Calculated properties

r2SCAN+rVV10 predicts that orthorhombic Bi4 Rb1 S6 (Cmcm) has a heat of formation of -0.6 eV per atom.
r2SCAN shifted to the HSE06 gap gives tetragonal I1 Lu1 O4 Sb2 (P4/mmm) a refractive index at 589 nm (E ⊥ c) of 2.99 and a refractive index along the c axis at 589 nm of 2.79.
hybrid DFT (HSE06) gives rhombohedral Fe2 O6 Sc1 Ti1 (R3) a calculated band-gap energy of 1.5 eV.
DFT (r2SCAN) predicts that orthorhombic Pd3 Si2 Sr1 (Imma) has a spectral reflectance R(λ) at 450 nm of 43 %, a spectral reflectance R(λ) at 550 nm of 46 %, a spectral reflectance R(λ) at 633 nm of 39 % and a spectral reflectance R(λ) at 650 nm of 38 %.
r2SCAN+U predicts that RbCeIn2Cl6 (R3) has a volume of 36 Å3/atom.
r2SCAN shifted to the HSE06 gap gives orthorhombic B1 Cl1 Eu1 F4 (Pmn21) a direct optical absorption onset E_onset at 1 μm⁻¹ of 4.90 eV, a calculated onset–gap separation (E_onset − E_gap) of 0.08 eV, a direct optical absorption onset E_onset at 10 μm⁻¹ of 5.21 eV, an optical absorption coefficient for vertical transitions at a wavelength of 589 nm of 0.00 per μm and a photovoltaic efficiency limit of a 0.5 μm film from direct optical transitions of 0.0 %.
DFT (r2SCAN) predicts that the Mössbauer signal from 237Np nuclei in rhombohedral Np1 O6 Rb6 (R-3) has a neptunium isomer shift referenced to NpAl2 of -58 mm/s.
r2SCAN+U shifted to the HSE06 gap predicts that rhombohedral Ca1 Cl6 Li2 Mn1 (R3) has a direct optical absorption onset E_onset at 1 μm⁻¹ of 6.39 eV, a calculated onset–gap separation (E_onset − E_gap) of 0.58 eV, a direct optical absorption onset E_onset at 10 μm⁻¹ of 6.49 eV, an optical absorption coefficient for vertical transitions at a wavelength of 589 nm of 0.00 per μm and a photovoltaic efficiency limit of a 0.5 μm film from direct optical transitions of 0.0 %.
DFT (r2SCAN) gives orthorhombic Au1 Bi1 (Cmcm) a heat of formation of 0.0 eV per atom.
r2SCAN shifted to the HSE06 gap gives monoclinic F6 Rb5 Tl1 (C2/m) a long-wavelength index of refraction of 1.54, an ion-clamped dielectric constant of 2.37, a 589 nm refractive index of 1.56, a long-wavelength birefringence of 0.000, a birefringence at 589 nm of 0.000 and an Abbe number of 46.
DFT (r2SCAN) predicts that U3Np2PuN6 (C2/m) has a magnetic moment per atom of 0.0 μB per atom.
DFT (r2SCAN) predicts that TiPd6Cu2 (C2/m) has a d_NN(Ti–Pd) of 2.54 Å and a d_NN(Pd–Cu) of 2.64 Å.